compound & case & functional & remark & log10 of the rate constant of crossing the barrier in s⁻¹ (from the adsorbed state, 300 °C) & log10 of the rate constant of crossing the barrier in s⁻¹ (from the adsorbed state, 400 °C) \\
\hline
α-cristobalite SiO2(101) slab with 4.9 single Si–OH groups per square nanometer of surface & reaction O-SnI3* + H2O → O-SnI2(OH)* + HI (co-reactant's ligand exchange; following O-H* + SnI4 → O-SnI3* + HI; the grafted Sn is bonded to one O of the surface), in-plane supercell area of 1.63 nm² & transition-state theory on HSE06-D3(BJ)//r²SCAN+rVV10 with a ωB97M-V cluster correction & r2SCAN+rVV10 missed its lab check on barriers; the products lie above the transition state; the saddle may be that of another motion & 1.7 & 3.2 \\